According to r2SCAN meta-GGA, Mo2S3 [P21/m] has an elastic shear modulus of 65 GPa and a modulus of elasticity of 163 GPa.
According to r2SCAN meta-GGA, YZrB4(0001) surface [P6/mmm, #191] has a γ_surf of 2.84 J m-2.
According to r2SCAN meta-GGA, Hf3GaPbB3 [P321, #150] has a net magnetization of 0.00 Bohr magnetons per atom.
According to r2SCAN+rVV10, LiPdIn2(331) surface [Fm-3m, #225] has a work function of 4.03 eV.
At the r2SCAN meta-GGA level, C54 TiGe2 [Fddd] shows an elastic shear modulus of 92 GPa and a modulus of elasticity of 220 GPa.
According to the study of doping limits (r2SCAN, against HSE06's band edges), kesterite Ag2ZnSiSe4 has an n-type pinning energy below the CBM of 0.73 eV, a p-type pinning level E_pin − E_VBM of 0.24 eV and a higher of the two doping limits, each measured into the gap from its band edge of 0.73 eV.
At the r2SCAN+rVV10 level, BaTiN2(001) surface [P4/nmm, #129] shows an ionization potential (semilocal DFT) of 1.88 eV and a semilocal EA of 0.91 eV.
At the r2SCAN+rVV10 level, Mn4(OH)9F7·H2O [P1, #1] (remark: the magnetic order is undecided) shows a net magnetization of 0.38 Bohr magnetons per atom.
According to r2SCAN meta-GGA, Ti4Cd4InB6 [P3m1] has a theoretical density of 6.67 g/cm³, an energy relative to competing phases of 42 meV per atom, an atomization energy per atom of 4.84 eV atom⁻¹ and a D(EF) of 0.29 per eV per atom.
At the G₀W₀@r2SCAN (with r2SCAN's spin-orbit coupling added) level, lead monoxide (PbO) [Aem2, #39] shows a calculated G0W0+SOC direct band gap of 2.73 eV and a calculated difference between the direct and fundamental band gaps (G0W0+SOC) of 0.23 eV.
According to r2SCAN+rVV10, CsKBiS2 [Pc, #7] has an elastic shear modulus of 5 GPa and a modulus of elasticity of 13 GPa.
According to r2SCAN meta-GGA, the (010) surface of Na2O [Pnma] has a γ_surf of 0.61 J m-2.
At the r2SCAN meta-GGA level, the (01-18) surface of Cu15TaNb4S20 [R3m] (remark: may be polar) shows a γ_surf of 0.61 J m-2.
According to r2SCAN meta-GGA, Fe2Ga [I4/mmm] has a net magnetization of 1.68 Bohr magnetons per atom.
According to r2SCAN+rVV10, against HSE06's band edges, the S(Cl) defect in Rb3As2Cl9 [P-3m1, #164] has an acceptor ionisation energy (EA − EV) of 0.84 eV and a trap depth of the deepest defect level, relative to the nearest band edge of 0.84 eV.
At the r2SCAN meta-GGA level, SbB4As3O16 [R3] shows a bulk modulus K of 29 GPa.
At the HSEsol level, Sn2Ge9Si2 [P2221] shows a calculated band gap of 1.17 eV.
At the DFT (PBEsol) level, Ni5AlTe2 [I4/mmm] shows a theoretical density of 7.89 g/cm³, an energy relative to competing phases of 122 meV per atom and a D(EF) of 0.72 per eV per atom.
At the HSE06 hybrid DFT level, CrNb4V2SiO20 [Pm] shows a calculated minimum direct band gap of 2.84 eV and a calculated band-gap energy (incl. SOC) of 2.80 eV.
At the r2SCAN meta-GGA level, Na2HgCd2Te4 [C2/c, #15] shows a mean atomic volume of 31.8 Å^3/atom.
According to r2SCAN meta-GGA, Ni8Si(110) surface [I4/mmm, #139] has a γ_surf of 2.43 J m-2.
At the r2SCAN meta-GGA level, Zn4P6N12S [I-43m] shows a net magnetization of 0.00 Bohr magnetons per atom.
According to r2SCAN meta-GGA, Cs4SnTe2Se2 [Pnma, #62] has a theoretical density of 4.13 g/cm³, an energy relative to competing phases of -19 meV per atom and an atomization energy per atom of 2.91 eV atom⁻¹.
According to r2SCAN meta-GGA, La3BiO6 [R-3, #148] has an elastic shear modulus of 41 GPa and a modulus of elasticity of 110 GPa.
According to r2SCAN+U, with HSE06's ε∞, MgNiScTaO6 [R3] has a highest phonon frequency at Γ with the non-analytical term correction of 803 cm-1.
At the r2SCAN+rVV10 level, Cs2RbAl2AsSe3 [Pnma] shows a mean atomic volume of 33.0 Å^3/atom.
According to r2SCAN, from the Fermi surface, Ti2Co3Si [P63/mmc, #194] has a mean plasma energy ħω_p of 3.20 eV.
At the r2SCAN meta-GGA level, Ti4CuAu3 [Amm2, #38] shows a largest local moment of 0.93 μ_B, a magnetisation μ0M of 0.00 T, an absolute spin polarisation at the Fermi level of 0.00 % and an energetic preference for ferromagnetism over the lowest-lying alternative ordering of -6.9 meV per magnetic atom.
According to r2SCAN meta-GGA, barium pyroborate (Ba2B2O5) [Pbcn, #60] has a formation enthalpy of -2.95 eV atom⁻¹.
At the r2SCAN meta-GGA level, Hf3CO4 [Pnma, #62] shows a mean atomic volume of 10.9 Å^3/atom.
At the r2SCAN+rVV10 level, HgBe3Br6(11-20) surface [R-3, #148] shows an adsorption energy of CO calculated with this run's functional of -0.52 eV and a bond length of adsorbed CO of 1.123 Å.
According to HSE06 hybrid DFT, LaY35UMo5O72 [P1, #1] has a calculated band gap of 3.22 eV.